Formula & Symmetry & System & Theory & Remark & Result & measured \\
\hline
NaCl-type AgCl & - & +0.5% biaxial strain in the (001) plane & DFT (LDA) & - & directionally averaged hole effective mass (harmonic mean) 0.592 mₑ; E_strained − E_unstrained 0.227 meV/atom; average in-plane stress (σxx + σyy)/2 (tensile > 0) 0.416 GPa & - \\
ordered Ge0.5Si0.5O2 & No. 3 & -1% uniaxial strain along [001] & DFT-PBEsol & doubtful & directionally averaged hole effective mass (harmonic mean) 4.465 mₑ & - \\
ilmenite-type GeMnO3 & No. 148 & at 20 GPa & DFT-PBEsol & doubtful & directionally averaged hole effective mass (harmonic mean) 2.530 mₑ & - \\
Al2BP3 & No. 156 & - & DFT-r2SCAN & - & directionally averaged hole effective mass (harmonic mean) 0.414 mₑ & - \\
Au2Li7N3 & No. 166 & - & PBE+D3 & doubtful: the gap is so narrow that the bands may be inverted & directionally averaged hole effective mass (harmonic mean) 1.672 mₑ & - \\
tetragonal Cu2S & - & +1% uniaxial strain along [110] & r2SCAN+D3(BJ)-ATM & doubtful & directionally averaged hole effective mass (harmonic mean) 0.985 mₑ & unstrained Cu2S (α, orthorhombic): hole mass 1.8 m_e \\
ordered Cd0.75Zn0.25Se & No. 156 & - & SCAN & - & directionally averaged hole effective mass (harmonic mean) 0.270 mₑ & - \\
GeN4OSeSi3 & No. 1 & -0.75% biaxial strain in the (100) plane & revTPSS & doubtful & directionally averaged hole effective mass (harmonic mean) 1.607 mₑ & - \\
Cl2Cr & No. 34 & -2.4% biaxial strain in the (001) plane & DFT-PBE & - & directionally averaged hole effective mass (harmonic mean) 4.913 mₑ; highest spin moment of any atom 3.558 μ_B & unstrained Cl2Cr (distorted rutile, Pnnm): ordered moment 3.86 μB (for Cr) \\
Al2GeO7Si & No. 8 & - & DFT-PBEsol & doubtful & directionally averaged hole effective mass (harmonic mean) 1.868 mₑ & - \\
α-NaS & P-62m & +2% biaxial strain in the (0001) plane, other dimensions held & DFT-PBE & - & directionally averaged hole effective mass (harmonic mean) 1.084 mₑ; E_strained − E_unstrained 3.142 meV/atom; average in-plane stress (σxx + σyy)/2 (tensile > 0) 1.296 GPa & - \\
ordered AlSe0.625S0.375 & No. 6 & +0.8% biaxial strain in the (001) plane & PBE+D3(BJ) & - & directionally averaged hole effective mass (harmonic mean) 0.480 mₑ; E_strained − E_unstrained 1.101 meV/atom; average in-plane stress (σxx + σyy)/2 (tensile > 0) 0.930 GPa & - \\
Na5Cl3Br2 & Immm & - & DFT-PBE & doubtful & directionally averaged hole effective mass (harmonic mean) 1.372 mₑ & - \\
ordered Ga0.75Al0.25N & No. 8 & +3% biaxial strain in the (100) plane, other dimensions held & DFT (LDA) & - & directionally averaged hole effective mass (harmonic mean) 0.456 mₑ; E_strained − E_unstrained 28.81 meV/atom; average in-plane stress (σxx + σyy)/2 (tensile > 0) 13.13 GPa & - \\
GeN4Si2 & No. 160 & - & GFN1-xTB (tight binding) & doubtful & directionally averaged hole effective mass (harmonic mean) 3.005 mₑ & - \\
ordered MoS0.25Se0.25Te1.5 & No. 6 & +1.5% uniaxial strain along [010] & DFT-r2SCAN & - & directionally averaged hole effective mass (harmonic mean) 1.568 mₑ & - \\
HfO6SnZr & No. 156 & - & DFT-PBE & - & directionally averaged hole effective mass (harmonic mean) 0.992 mₑ & - \\
ordered W0.75Mo0.25Se2 & No. 187 & +3% uniaxial strain along [11-20] & rev-vdW-DF2 & - & directionally averaged hole effective mass (harmonic mean) 0.885 mₑ; E_strained − E_unstrained 9.202 meV/atom; uniaxial stress (+ tensile, − compressive) 4.683 GPa & - \\
HfZrO4 & P21/m & -1.5% biaxial strain in the (010) plane, other dimensions held & WC & doubtful: the differences between the cells may be largely numerical noise or rounding & directionally averaged hole effective mass (harmonic mean) 1.176 mₑ & - \\
Al5B2P7 & Imm2 & +3% biaxial strain in the (001) plane & DFT-PBE & - & directionally averaged hole effective mass (harmonic mean) 0.316 mₑ & - \\
ordered CsCl0.5Br0.5 & No. 99 & - & DFT-PBE & doubtful & directionally averaged hole effective mass (harmonic mean) 1.914 mₑ & - \\
SSe5Sn3 & - & 2D form, +1% biaxial strain in its plane & DFT-PBEsol & - & directionally averaged hole effective mass (harmonic mean) 0.393 mₑ; E_strained − E_unstrained 2.128 meV/atom; avg. in-plane σ2D (tension > 0) 0.793 N/m & - \\
ZnSiO3 & Imm2 & +2% biaxial strain in the (010) plane & DFT-PBEsol & - & directionally averaged hole effective mass (harmonic mean) 0.955 mₑ; average in-plane stress (σxx + σyy)/2 (tensile > 0) 9.705 GPa & - \\
ordered Sc0.5In0.5N & No. 25 & +1.5% biaxial strain in the (001) plane & DFT-PBEsol & doubtful & directionally averaged hole effective mass (harmonic mean) 0.580 mₑ & - \\
Ga4As3P & Pmm2 & - & DFT-PBEsol & - & directionally averaged hole effective mass (harmonic mean) 0.106 mₑ & - \\
rutile O2Ti & - & at 4.5 GPa & mBJ & - & directionally averaged hole effective mass (harmonic mean) 2.506 mₑ & O2Ti (anatase, I41/amd) at ambient pressure: hole mass 0.8 m_e \\
Au2N3PRb2Zr2 & No. 42 & - & DFT-PBEsol & - & directionally averaged hole effective mass (harmonic mean) 0.302 mₑ & - \\
tetragonal perovskite NO2SrTa & - & - & DFT-PBEsol & - & directionally averaged hole effective mass (harmonic mean) 0.371 mₑ & - \\
GaB5N3P3 & P-6m2 & at 2 GPa & DFT (LDA) & - & directionally averaged hole effective mass (harmonic mean) 0.186 mₑ & - \\
ordered Ge1.5Si1.5N4 & No. 174 & - & DFT-PBEsol & doubtful & directionally averaged hole effective mass (harmonic mean) 4.445 mₑ & - \\
MgO6V2 & No. 12 & - & GLLB-SC & - & directionally averaged hole effective mass (harmonic mean) 3.120 mₑ & - \\
YInF6 & P4/mmm & - & DFT-PBEsol & doubtful & directionally averaged hole effective mass (harmonic mean) 3.382 mₑ & - \\